* m-ZrO2, carbon in an interstitial position (C_i), charge -1, spin 1/2, about C1 symmetry, nucleus: Zr with 7 O at 2.05 to 2.34 Å and 1 C at 2.47 Å, 2.47 Å from the atom with the most spin: HSE (remark: this charge is never the stable one; the isotropic part lacks core polarization) b(⁹¹Zr) (axial hf coupling, A∥ = a + 2b) -4.70 MHz